La6BiSe5 [C2/m], S substituting for Se (site 1 of 3), 1 in 15
functional: MACE-MPA-0 (machine-learned potential)
substitutional energy: -0.25 eV

IrNi3Si4 [R3], Mn-for-Ni substitution, on 1 of 12 sublattice sites
functional: r2SCAN+rVV10
remark: doubtful: it includes the strain energy of another functional's geometry
substitutional energy: -0.33 eV

Ti3InN [R-3m], Cd-for-Ti substitution, on 1 of 21 sublattice sites
functional: SOGGA11
remark: doubtful: it includes the strain energy of another functional's geometry
substitutional energy: 2.60 eV

wurtzite-derived MgGeN2, Au-for-Mg substitution, on 1 of 8 sublattice sites
functional: hybrid DFT (HSE06)
substitutional energy: 5.71 eV

La2AuZnSi2 [P-6m2], Y-for-La substitution, on 1 of 8 sublattice sites
functional: SOGGA
remark: doubtful: it includes the strain energy of another functional's geometry
substitutional energy: -0.01 eV

tetragonal SrTiO3 [I4/mcm], N-for-O substitution (6-fold site), on 1 of 24 sublattice sites
functional: r2SCAN+D3(BJ)
substitutional energy: 5.58 eV

Rb2NaMgF6 [Fm-3m], Sc-for-Mg substitution, on 1 of 4 sublattice sites
functional: DFT (PBEsol)
substitutional energy: -6.03 eV

BSeS [P-1], Sb-for-Se substitution, on 1 of 12 sublattice sites
functional: rVV10
substitutional energy: 1.11 eV

MgYRh [P31m], Zr-for-Y substitution, on 1 of 9 sublattice sites
functional: hybrid DFT (HSE06)
remark: doubtful: it includes the strain energy of another functional's geometry
substitutional energy: 0.62 eV

Sr5Se4Te [I4/m], Sb-for-Se substitution, on 1 of 16 sublattice sites
functional: DFT (r2SCAN)
substitutional energy: 3.48 eV

Hf3ZrS5Se3 [P3m1], Lu substituting for Hf (site 2 of 3), 1 in 9
functional: r2SCAN+D3(BJ)
substitutional energy: 0.36 eV

Pd2MnTe4 [I4_1/amd], Sb-for-Te substitution, on 1 of 16 sublattice sites
functional: BEEF-vdW
remark: doubtful: it includes the strain energy of another functional's geometry
substitutional energy: 0.18 eV